DFT results

Within optB88-vdW on rev-vdW-DF2 geometries, an ordered monolayer of the phosphonic acid C12H27O3P (R-PO(OH)2 → RPO3* + H2, R = dodecyl) on (111) face of bare aluminum (surface density 3.63 molecules per nm², 1 in each cell) (remark: this kind of calculation missed its lab check; such changes were mostly too negative; noisy by about 0.05 eV; a thicker slab binds a little more weakly) is found to have a work function change upon coating of -1.11 eV.